First-principles data

When La3YBi4 (Cmmm) (+6.75% shear strain between [100] and [001]) is calculated with PET-OMat-S (machine-learned potential) (remark: without LO-TO splitting), the highest-frequency Γ mode without LO–TO splitting is 152 1/cm.

When ZrNi5 (Cmmm) is calculated with EAM (force field) (remark: without LO-TO splitting), the highest-frequency Γ mode without LO–TO splitting is 315 1/cm.

We ran r2SCAN meta-GGA on CsCl-type CoGa (+2.25% shear strain between [001] and [110]) (remark: without LO-TO splitting) and found that its highest-frequency Γ mode without LO–TO splitting is 260 1/cm.

When Ta2MoIr (P4/mmm) is calculated with r2SCAN meta-GGA (remark: doubtful: differences from other cells or methods may come from unequal k-meshes, smearings or other settings; without LO-TO splitting), the highest-frequency Γ mode without LO–TO splitting is 240 1/cm.

When LaPdZn2Al (Imm2) is calculated with DFT (PBEsol) (remark: without LO-TO splitting), the highest-frequency Γ mode without LO–TO splitting is 271 1/cm.

When Nb2S5 (C2/m) is calculated with MACE-MPA-0 (machine-learned potential) (remark: doubtful: it relaxed to a cell whose proportions differ from the given one's by over 8%; without LO-TO splitting), the highest-frequency Γ mode without LO–TO splitting is 422 1/cm.

We ran DFT (PBEsol) on AgCuZnPbTe4 (I-4) (remark: without LO-TO splitting) and found that its highest-frequency Γ mode without LO–TO splitting is 187 1/cm.

We ran DFT (PBEsol) on Cu3AlNi2 (P3m1) (remark: without LO-TO splitting) and found that its highest-frequency Γ mode without LO–TO splitting is 365 1/cm.

We ran DFT (PBEsol) on Cu2HgPbS4 (I-42m) (at 1 GPa) (remark: without LO-TO splitting) and found that its highest-frequency Γ mode without LO–TO splitting is 299 1/cm.

When LiAgGa2Te4 (I-4) (+3.6% uniaxial strain along [110]) is calculated with HSE06 hybrid DFT (remark: without LO-TO splitting), the highest-frequency Γ mode without LO–TO splitting is 300 1/cm.

When SnTiSe2Te2 (P2/m) is calculated with rVV10 (remark: without LO-TO splitting), the highest-frequency Γ mode without LO–TO splitting is 238 1/cm.

We ran r2SCAN meta-GGA on Ta3Tl (P4/mmm) (remark: without LO-TO splitting) and found that its highest-frequency Γ mode without LO–TO splitting is 183 1/cm.

We ran HSE06+D3(BJ) on InGaS2Se (Cmc2_1) (-0.75% uniaxial strain along [010]) (remark: without LO-TO splitting) and found that its highest-frequency Γ mode without LO–TO splitting is 401 1/cm.

We ran PET-OMAD-S (machine-learned potential) on BaNiSe3 (P63/mmc) (remark: without LO-TO splitting) and found that its highest-frequency Γ mode without LO–TO splitting is 254 1/cm.

When Cd4Zn4S7Se (P3m1) is calculated with r2SCAN meta-GGA (remark: without LO-TO splitting), the highest-frequency Γ mode without LO–TO splitting is 339 1/cm.

When MgZrNi2 (Fm-3m) is calculated with PET-MAD-S 1.6 (machine-learned potential) (remark: without LO-TO splitting), the highest-frequency Γ mode without LO–TO splitting is 292 1/cm.

When fluorite-type SrCl2 (-1.2% biaxial strain in the (111) plane) is calculated with DFT (PBEsol) (remark: without LO-TO splitting), the highest-frequency Γ mode without LO–TO splitting is 184 1/cm.

We ran MACE-MPA-0 (machine-learned potential) on Ta2VFeCo2 (C2/m) (remark: without LO-TO splitting) and found that its highest-frequency Γ mode without LO–TO splitting is 287 1/cm.

We ran r2SCAN+D3(BJ) on YGeTe3 (P-31m) (on the lattice of ScGeTe3) (remark: without LO-TO splitting) and found that its highest-frequency Γ mode without LO–TO splitting is 298 1/cm.

We ran r2SCAN meta-GGA on NaGaO2 (I-42d) (-2% biaxial strain in the (100) plane) (remark: without LO-TO splitting) and found that its highest-frequency Γ mode without LO–TO splitting is 745 1/cm.

We ran PET-OMAD-S (machine-learned potential) on InAl2P3 (I-4m2) (remark: without LO-TO splitting) and found that its highest-frequency Γ mode without LO–TO splitting is 425 1/cm.

When Cd2Zn5Se7 (R3m) is calculated with r2SCAN meta-GGA (remark: without LO-TO splitting), the highest-frequency Γ mode without LO–TO splitting is 240 1/cm.

When NaLuRuH6 (F-43m) (+4.5% shear strain between [110] and [001]) is calculated with r2SCAN meta-GGA (remark: without LO-TO splitting), the highest-frequency Γ mode without LO–TO splitting is 1918 1/cm.

We ran DFT (PBEsol) on NbRu3B (Pm-3m) (remark: without LO-TO splitting) and found that its highest-frequency Γ mode without LO–TO splitting is 701 1/cm.

We ran rVV10 on Ni2Te (Cmcm) (remark: without LO-TO splitting) and found that its highest-frequency Γ mode without LO–TO splitting is 255 1/cm.

When ordered Mg0.4Cd0.2Zn0.4S (I-4m2) (+3% biaxial strain in the (001) plane, other dimensions held) is calculated with DFT (PBEsol) (remark: without LO-TO splitting), the highest-frequency Γ mode without LO–TO splitting is 377 1/cm.

We ran PET-MAD-S 1.6 (machine-learned potential) on Ag2ZnPbTe4 (I-42m) (remark: without LO-TO splitting) and found that its highest-frequency Γ mode without LO–TO splitting is 188 1/cm.

We ran PET-OMat-S (machine-learned potential) on ZrCuGe (P63/mmc) (remark: without LO-TO splitting) and found that its highest-frequency Γ mode without LO–TO splitting is 282 1/cm.

We ran MACE-MPA-0 (machine-learned potential) on CaAgZnSi2 (I-4m2) (remark: without LO-TO splitting) and found that its highest-frequency Γ mode without LO–TO splitting is 430 1/cm.

We ran HSE12 on Ti2AlAg (P4/mmm) (remark: doubtful: a missing or small moment may come from starting with too little spin, or none; without LO-TO splitting) and found that its highest-frequency Γ mode without LO–TO splitting is 306 1/cm.

We ran DFT (PBEsol) on RbKMgCl4 (I4mm) (remark: without LO-TO splitting) and found that its highest-frequency Γ mode without LO–TO splitting is 294 1/cm.

When CsRbAs2F8 (C2) is calculated with r2SCAN meta-GGA (remark: without LO-TO splitting), the highest-frequency Γ mode without LO–TO splitting is 647 1/cm.